- Sr₂CN₂H₂ [P3̄m1, No. 164]: rev-vdW-DF2 formation energy -0.80 eV per atom
- CoRu₂Si [F4̄3m, No. 216]: DFT-LDA (remark: doubtful: it includes the strain energy of another functional's geometry) formation energy 0.08 eV per atom
- TlZnI3 [C2/m]: vdW-DF (remark: doubtful: it includes the strain energy of another functional's geometry) formation energy -0.96 eV per atom
- PdPtSi₂ [R3m, No. 160]: RPA@r2SCAN (remark: doubtful: it includes the strain energy of another functional's geometry) formation energy -0.23 eV per atom
- LaLuSi₂ [Amm2, No. 38]: PET-OMat-S (machine-learned potential) formation energy -0.71 eV per atom
- GaO₃V [P6₃/mmc, No. 194]: DFT (PBEsol) formation energy -2.04 eV per atom
- CuHSe [Ama2, No. 40]: PET-OMAD-S (machine-learned potential) formation energy -0.03 eV per atom
- GeSn₂Te₃ [Immm, No. 71]: DFT (r2SCAN) formation energy -0.16 eV per atom